Simulation summary

luzonite-type In0.25Ga0.75As, Zn atom occupying a Ga lattice site, 1 in every 12 substituted / AM05 (remark: doubtful: it includes the strain energy of another functional's geometry) / substitution energy 0.7 eV
ordered ScIn0.5Al0.5O3 (R3, no. 146), Pb atom occupying an Al lattice site, 1 in every 4 substituted / PET-OMat-S (machine-learned potential) / substitution energy 6.3 eV
Zn3InGaO6 (R3m, no. 160), Cd atom occupying an In lattice site, 1 in every 4 substituted / DFT-PBEsol / substitution energy 2.8 eV
ZrTa4C5 (R-3m, no. 166), N atom occupying a C lattice site (site 2 of 3), 1 in every 20 substituted / DFT-PBEsol (remark: doubtful) / substitution energy -1.6 eV
Ti6TaVC4 (Cm, no. 8), W atom occupying a Ti lattice site (site 4 of 4), 1 in every 12 substituted / DFT-PBE / substitution energy 0.9 eV
Ba2NbTiO6 (P4/mmm, no. 123), Y atom occupying a Ba lattice site, 1 in every 6 substituted / DFT-PBE (remark: doubtful) / substitution energy 0.3 eV
cristobalite-type germanium dioxide (P41212, no. 92), Si atom occupying a Ge lattice site, 1 in every 8 substituted / DFT-PBE / substitution energy -3.4 eV
ordered Bi2S1.5Te1.5, I atom occupying a S lattice site (3-fold site) in a sheet, 1 in every 6 substituted / DFT-PBEsol (remark: doubtful: it includes the strain energy of another functional's geometry) / substitution energy 0.0 eV